GaAl5P5As (space group Cm), at 1 GPa by r²SCAN → distance from Al to its farthest first-shell neighbor 2.426 Å, ΔV/V -1.111 %